HSE06 hybrid DFT predicts that Cs2Rb2OIBr [I4mm] has a formation enthalpy of -1.5 eV/atom.

PET-OMat-S (machine-learned potential) gives B2Al2NAs2P [P1] a formation enthalpy of -0.3 eV/atom.

r2SCAN+D3(BJ) predicts that NBrCl [P-1] has a formation enthalpy of -0.2 eV/atom.

AM05 gives ZrNi6Si4 [P-6m2] a formation enthalpy of -0.8 eV/atom.

DFT-LDA gives ordered Cd0.6Mg0.4Te [Imm2] a formation enthalpy of -0.5 eV/atom.

rVV10 gives Nb3VO10 [Pm] a formation enthalpy of -2.7 eV/atom.

DFT (PBEsol) gives CaTiPt2Sn [I-4m2] a formation enthalpy of -0.8 eV/atom.

DFT (PBEsol) gives PtTiCu2 [Cmmm] a formation enthalpy of -0.2 eV/atom.

N12 predicts that Sc3HfTa2P6 [C2/m] has a formation enthalpy of -1.2 eV/atom.

MACE-MPA-0 (machine-learned potential) gives PbZnTe2 [P-4m2] a formation enthalpy of -0.3 eV/atom.

OFR2 predicts that corundum-type vanadium sesquioxide [R-3c] (remark: doubtful: it includes the strain energy of another functional's geometry) has a formation enthalpy of -2.5 eV/atom. Experimentally, it has a formation enthalpy of -1218.8 kJ/mol (hexagonal, 298 K).

AM05 predicts that Pb2ZnSSe2 [Imm2] has a formation enthalpy of -0.5 eV/atom.